Calculated properties

crystal	system	method	remark	result
bare C54-TiSi2(001)	surface Ti atom (bonded to 8 Si, and to N of the adsorbate; 0.1 Å above the adsorbate-free surface's top heavy atom) beside intact adsorbed W(NtBu)2(NMe2)2, coverage 0.64 per nm²	PBEsol ΔSCF on r2SCAN+rVV10 geometries	its lab check passed, but had no case like this; the thin slab distorts; the surface is metastable, as it has a lower form; partly dissociated, with a bond stretched by over 18%; a bond of the surface opens	ΔE_B(Ti 2p3/2) relative to the substrate line 0.66 eV
hydroxylated anatase TiO2 (001) facet with 4.7 singly coordinated OH groups per nm²	surface Ti atom (bonded to 6 O; 1.5 Å below the adsorbate-free surface's top heavy atom; one of 2 alike) beside intact adsorbed HfBr4, 0.78 nm⁻² coverage	r2SCAN ΔSCF on r2SCAN+rVV10 geometries	its lab check passed, but had no case like this; the real surface's full reconstruction is left out; less sure, as electrons probably drifted into a level that the hole pulls down; less sure for a transition metal in a compound	ΔE_B(Ti 2p3/2) relative to the substrate line -0.37 eV; screening component of the substrate-referenced titanium 2p3/2 binding-energy shift 0.20 eV